Ti3NSe in #63 by PBEsol → lowest zone-center optical phonon frequency (negative if imaginary) 118.0 cm⁻¹
Sr2AgGe2 in C2/m, neutral C interstitial, 30-atom cell by HSEsol → electronic density of states near the Fermi level (within about 0.4 eV) 0.264 states/eV per atom
NbRh2Pd in #123, gold substituting for palladium, 1 of 8 replaced by r2SCAN → unit cell dimension a 3.953 Å, cell length c 3.792 Å, average of the 12 shortest interatomic distances from the doping site 2.779 Å, ΔV/V (per-atom volumes) 0.502 %
K3YCl6 in #148, sulfur substituting for chlorine, 1 of 24 replaced by r2SCAN+D3(BJ)-ATM → net spin magnetization integrated over the cell 1 μB, maximum atom-resolved spin moment 0.738 μB
In2GaAl3Sb6 in #156, neutral interstitial gallium, 36-atom supercell, referenced to the pure elements by HSE06 (remark: doubtful: it includes the strain energy of another functional's geometry) → defect formation enthalpy ΔHf 2.16 eV
ScPd2Zn3 in #191, cadmium substituting for zinc, 1 of 18 replaced by r2SCAN → electronic density of states near the Fermi level (within about 0.4 eV) 0.514 states/eV per atom
BaBe2N2 (1 0 1) surface in #140, slab thickness = 7.0 Å by PET-MAD-S 1.6 (machine-learned potential) → surface energy σ 1.12 J/m^2
CaSe2O5 (0 0 1) surface in #15, slab thickness = 5.4 Å by HSE06 → EA 2.02 eV
Ca3Ir4Sn4 in #121, antimony substituting for tin, 1 of 12 replaced by rev-vdW-DF2 → electronic density of states near the Fermi level (within about 0.4 eV) 0.442 states/eV per atom
TaMoTe4 in Pmn21, sheet, 1 layer by rVV10 → ΔHf -0.11 eV atom⁻¹
LaYBi (1 0 0) surface in #139, slab thickness = 8.9 Å by r2SCAN+SOC → electronic density of states near the Fermi level (within about 0.2 eV) 1.196 states/eV per atom
Co3PtPd in #160 by LDA → electronic density of states near the Fermi level (within about 0.2 eV) 1.050 states/eV per atom, degree of spin polarisation around EF -67.01 %, maximum atom-resolved spin moment 1.811 μB
InGa2As2Sb in #119, silicon substituting for gallium, 1 of 10 replaced by AM05 (remark: doubtful: it includes the strain energy of another functional's geometry) → energy of substitution 0.83 eV
SrWO4 in #141 by PBEsol → mean atomic volume 16.7 Å3/atom
Y6Ru5Ag (0 0 1) surface in #71, slab thickness = 7.2 Å by r2SCAN+D3(BJ)+SOC → work function 3.80 eV
Ca2Au4Ga3Sn in #21, zinc substituting for gold (site 3 of 3), 1 of 12 replaced by r2SCAN (remark: doubtful) → energy of substitution 0.68 eV